Computed values

Sn4S2SeTe (Pm) by revTPSS (remark: doubtful: it includes the strain energy of another functional's geometry) => energy of formation -0.45 eV per atom
alpha2-GaTi3, +3% shear, axes [11-20] and [0001] by PET-OMat-S (machine-learned potential) => energy relative to the unstrained cell 2.656 meV/atom, shear stress 1.755 GPa
LaTe2 (Pa-3) by r²SCAN+D3(BJ) => energy of formation -1.25 eV per atom
CdZnSSe (P3m1) by DFT (r2SCAN) => lowest optical phonon at the zone centre (negative if imaginary) 45.67 cm⁻¹